Computed values

At the r²SCAN level, Cu2HfGe in Cmcm shows a volume of 14.8 Å³/atom.

At the r²SCAN level, BaCa2Zn2Ge2 in R-3m shows a volume of 25.0 Å³/atom.

According to r²SCAN, tetragonal Ca2Rh3ZnGa4 in No. 115 has a volume of 18.1 Å³/atom.

According to r2SCAN+U, Am2TiO4 in I4/mmm has a volume of 13.5 Å³/atom.

According to r²SCAN, triclinic Ta3WMo8 in No. 1 has a volume of 16.2 Å³/atom.

At the r²SCAN level, rhombohedral Au8Al3 in No. 167 shows a volume of 16.8 Å³/atom.

According to r2SCAN+U, triclinic KAg2NpCl8 in No. 2 has a volume of 29.7 Å³/atom.

At the r²SCAN level, tetragonal HfTiRh in No. 107 shows a volume of 16.9 Å³/atom.

According to r2SCAN+rVV10, rhombohedral K3Er3NpS8 in No. 166 has a volume of 26.7 Å³/atom.

At the r2SCAN+rVV10 level, monoclinic FrKSnS3 in No. 12 shows a volume of 33.1 Å³/atom.

According to r²SCAN, tetragonal ZrMn4Si2 in No. 136 has a volume of 14.2 Å³/atom.

At the r²SCAN level, rhombohedral Sc3TiNb3N8 in No. 166 shows a volume of 11.2 Å³/atom.

According to r²SCAN, orthorhombic Pb2CuPuS5 in No. 36 has a volume of 23.5 Å³/atom.

According to r²SCAN, Sr2Pt4In3Sb in P-4m2 has a volume of 23.4 Å³/atom.

At the r²SCAN level, tetragonal Sr2AuZn4Si3 in No. 115 shows a volume of 19.3 Å³/atom.

At the r²SCAN level, tetragonal La2RhPt3Sn4 in No. 115 shows a volume of 22.5 Å³/atom.

At the r²SCAN level, trigonal CdSiTeO6 in No. 163 shows a volume of 11.4 Å³/atom.

At the r2SCAN+U level, BaPuCl5 in C2/c shows a volume of 38.0 Å³/atom.

According to r²SCAN, cubic TiPdCuZn in No. 216 has a volume of 14.0 Å³/atom.

At the r²SCAN level, monoclinic Ca6PdAg3 in No. 11 shows a volume of 29.6 Å³/atom.

According to r²SCAN, Y3PtIn3Sn2 in P-62m has a volume of 24.4 Å³/atom.

According to r2SCAN+rVV10, trigonal Hg2MnTe3 in No. 156 has a volume of 33.4 Å³/atom.

According to r2SCAN+rVV10, monoclinic CsK3Cu2As2 in No. 6 has a volume of 28.8 Å³/atom.

According to r²SCAN, orthorhombic Y5Pd2Ga4 in No. 55 has a volume of 22.0 Å³/atom.

At the r²SCAN level, AgZn2 in Cmcm shows a volume of 15.1 Å³/atom.

According to r²SCAN, orthorhombic TiPdZn in No. 40 has a volume of 14.9 Å³/atom.

At the r²SCAN level, rhombohedral Y3TiAl8 in No. 160 shows a volume of 19.2 Å³/atom.

At the r²SCAN level, YMgGa3 in I-4m2 shows a volume of 19.7 Å³/atom.

According to r²SCAN, La5Zn2Sn5 in C2/m has a volume of 29.4 Å³/atom.

At the r²SCAN level, RbK2NpF6 in P21/c shows a volume of 20.8 Å³/atom.

At the r²SCAN level, monoclinic Ag2Mn2GeS6 in No. 12 shows a volume of 19.5 Å³/atom.

At the r²SCAN level, monoclinic Na2Mn2CrS6 in No. 12 shows a volume of 19.4 Å³/atom.